Calculated properties

## Ba3 Fe1 O9 Sn2 in P3̄m1
GGA-PBEsol results
density of states within about 0.4 eV of the Fermi energy: 0.171 states/eV per atom
DOS spin polarization near E_F: 8.94 %
maximum spin magnetic moment on a single atom: 3.164 μ_B

## alpha-PbO2-type germanium dioxide, Ni replacing Ge (NiGe), substitution level 1/8
r²SCAN results
unit-cell parameter a: 4.296 Å
lattice parameter b: 5.311 Å
unit-cell edge length c: 4.768 Å
mean dopant–neighbour distance over the 6 closest atoms: 1.878 Å
relative change in mean atomic volume: -0.676 %